First-principles data

Si2CGe (space group Cm), -1% biaxial strain in the (001) plane by rVV10 → unit-cell parameter a 14.81 Å, b 3.161 Å, c 6.434 Å, ρ 3.168 g/cm^3, nearest-neighbor distance averaged over all atoms 1.974 Å, shortest Si nearest-neighbour distance 1.782 Å
Cu3FeSb2 (space group P4mm) by r²SCAN → total magnetic moment per atom 0.50 Bohr magnetons per atom